Simulation summary

Formula, Symmetry, Method, Remark, Formation energy from the elements [eV per atom]
ordered Hf0.4Zr0.4Ti0.2O2, "R3m, no. 160", MS1, doubtful: it includes the strain energy of another functional's geometry, -3.4
carbon dioxide, "P42/mnm, no. 136", TPSS, -, 0.2
RbIBr2, R-3m, PET-OMat-S (machine-learned potential), -, -1.1
BaKAs, "F-43m, no. 216", LAK, -, -0.9
Zr4TiTaN6, Amm2, GGA-PBEsol, -, -1.8
NiCdOS, "P4/nmm, no. 129", BLYP, -, -0.5
In3Pt3Sc2Zr, "Amm2, no. 38", PET-OMAD-S (machine-learned potential), -, -0.9
CuUP2, "P4/nmm, no. 129", OFR2, -, -0.7